DFT results

Within DFT (PBEsol), monoclinic Hf₈Co₄Sn₃Sb (Cm, #8) is found to have a calculated VBM–CBM gap of 0.00 eV.
tetragonal Ca₄Sn₂N(001) (I4₁/amd, #141) (7.2 Å thick film) was studied in HSEsol, where its calculated VBM–CBM gap equals 0.00 eV.